DFT results

| formula | system | functional | Σq_Bader over the cluster atoms [e] |
|---|---|---|---|
| Al_4 on clean Si(100)-p(2×2) with buckled dimers | lowest-energy structure lying parallel to the surface | r2SCAN+rVV10 | 3.93 |